| Compound | Space group | System | experiment | Functional | Remark | Result |
|---|---|---|---|---|---|---|
| orthorhombic titanium orthosilicate (TiSiO4) | Cmmm, No. 65 | - | - | TASK | - | direction-averaged hole mass mh (harmonic mean) 1.863 m0 |
| monoclinic In2GaAlO6 (indium gallium aluminum oxide) | Cm, No. 8 | -0.8% uniaxial strain along [010] | - | GGA-PBE | doubtful | direction-averaged hole mass mh (harmonic mean) 4.956 m0 |
| monoclinic Ge2SSe | P21/c, No. 14 | - | - | LDA (VWN) | - | direction-averaged hole mass mh (harmonic mean) 0.587 m0 |
| orthorhombic PZT 50/50 (Pb2ZrTiO6) | Pmm2, No. 25 | - | - | DFT-LDA | doubtful | direction-averaged hole mass mh (harmonic mean) 0.480 m0 |
| monoclinic Cs2FeGaS4 (cesium iron gallium sulfide) | C2, No. 5 | +3% biaxial strain in the (001) plane, other dimensions held | - | DFT-LDA | doubtful | direction-averaged hole mass mh (harmonic mean) 2.595 m0 |
| PbMgSSe | P-6m2 | - | - | PBE+D3(BJ) | - | direction-averaged hole mass mh (harmonic mean) 0.568 m0 |
| W2Mo2S5Se3 | - | sheet, +1.2% uniaxial strain in its plane, at right angles to a shortest lattice vector | - | optB88-vdW | - | direction-averaged hole mass mh (harmonic mean) 2.639 m0; strain energy per atom 1.665 meV per atom; 2D uniaxial stress σ (positive in tension) 1.443 N/m |
| monoclinic Ga5AlP3As3 | Cm, No. 8 | -2% uniaxial strain along [100] | - | GGA-PBEsol | - | direction-averaged hole mass mh (harmonic mean) 0.170 m0; strain energy per atom 2.405 meV per atom; axial stress under uniaxial loading (tensile positive) -1.766 GPa |
| hexagonal diamond Si | P63/mmc | +2.4% uniaxial strain along [0001] | unstrained Si (phase not stated): hole mass 0.16 m_e (smallest effective mass) | GFN1-xTB (tight binding) | - | direction-averaged hole mass mh (harmonic mean) 0.382 m0; strain energy per atom 5.888 meV per atom; axial stress under uniaxial loading (tensile positive) 3.527 GPa |
| gold(I) bromide (AuBr) | - | sheet | - | DFT-LDA | - | direction-averaged hole mass mh (harmonic mean) 0.511 m0 |
| cubic cadmium pyroniobate (Cd2Nb2O7) | Fd-3m, No. 227 | - | - | GGA-PBE | doubtful | direction-averaged hole mass mh (harmonic mean) 1.691 m0 |
| WSeTe | - | sheet, +2% uniaxial strain in its plane, at right angles to a shortest lattice vector | - | GGA-PBEsol | - | direction-averaged hole mass mh (harmonic mean) 0.428 m0; strain energy per atom 4.075 meV per atom; 2D uniaxial stress σ (positive in tension) 2.053 N/m |